First-principles data

Task: estimate the ωB97X-D3(BJ) result for gaseous IrOF2⁺ (singlet, cation of: difluorooxoiridium).
Answer: zero point energy (ZPE) 0.205 eV

Task: estimate the DD-PBE0 on HSE06 geometries result for a vacancy of Sr next to interstitial H in tetragonal SrTiO3 in I4/mcm (charge 0, spin 1/2, about C1 symmetry) (remark: this charge is never the stable one; some of the distortion may be the host's own).
Answer: total spin-up minus spin-down population of the H atoms 0.00 electrons, total spin-up minus spin-down population of the O atoms 1.08 electrons, total spin-up minus spin-down population of the Sr atoms -0.01 electrons and total spin-up minus spin-down population of the Ti atoms -0.07 electrons